Q: What does r²SCAN give for Sc6MgHf (P4/mmm)?
A: The E_form is 0.06 eV atom⁻¹.